Computed values

We ran WC on a film with its surfaces parallel to the (100) planes of CoAl (ca. 8 Å thick, in the ordered crystal's own setting, outermost Al sites occupied by Ge) and found that its density of states within about 0.2 eV of the Fermi level is 0.998 states/eV per atom, its spin polarisation near the Fermi level is -30.18 % and its largest spin moment on one atom is 1.178 μB.

We ran DFT-r2SCAN on a neutral Al interstitial in ZnAl6SiN8 (Pm) (32-atom cell) and found that its net spin moment of the cell is 1 μB and its largest spin moment on one atom is 0.048 μB.

When neutral interstitial B (Bᵢ) in alpha-SrSi₂ (supercell of 24 atoms, under strontium-rich conditions) is calculated with rSCAN (remark: doubtful: it includes the strain energy of another functional's geometry), the formation energy is 2.15 eV.

When Fe2NiC (Cc) is calculated with PET-OMat-S (machine-learned potential), the bulk modulus is 200 GPa.

When a neutral Li interstitial in LiO (P-62m) (36-atom cell, Li-rich) is calculated with revPBE, the formation energy is 0.27 eV.

When Ru₂Ni₂SnGeSi₂ (No. 6) is calculated with HSE03 (remark: doubtful: the step to a band edge, which was taken from another method's bands, may not hold here), the calculated band gap is 0.00 eV.

When a substitutional I impurity at the Se site (I_{Se}) in a sheet of WSSe (1/12 substitution) is calculated with DFT (LDA), the calculated widest gap near the Fermi level is 1.450 eV and the calculated gap between filled and empty levels is 0.000 eV.

When the (101) surface of BaCr₂As₂ (No. 139) (7.6 Å thick layer) is calculated with DFT-PBEsol (remark: not the ground state), the net magnetic moment is 1.14 μB per atom.

We ran HSE06@PBE on SrCa₂F₆ (No. 71) and found that its calculated band gap is 9.04 eV.

We ran PET-OMAD-S (machine-learned potential) on Pb₃SSeTe (No. 156) (remark: without LO-TO splitting) and found that its highest zone-center phonon frequency is 176 cm⁻¹.

We ran DFT-PBE on the (112̄0) surface of LiInTe₂ (No. 156) (6.9 Å thick layer) and found that its ionization potential is 5.42 eV.

When B2 FeCo (Pm-3m) is calculated with MEAM (force field), the shear modulus (Hill average) is 83.08 GPa, the Young's modulus (Hill average) is 220.8 GPa, the energy of mixing from Fe and Co in the Im-3m structure is -68.51 meV/atom, the Poisson's ratio (Hill average) is 0.329, the longitudinal speed of sound in a polycrystal is 6.321 km/s and the transverse speed of sound in a polycrystal is 3.191 km/s.